Simulation summary

Within PBEsol on HSE06 geometries, a sulfur-on-oxygen substitution (SO) in periclase (MgO) (charge +1, spin 1/2, about D2h symmetry, nucleus: Mg with 6 O at 2.07 to 2.18 Å, 4.73 Å from the atom with the most spin, mean of 4 alike) is found to have a ²⁵Mg NQCC of 1.81 MHz and an integrated spin magnetization in the atom's Voronoi volume of 0.001 electrons.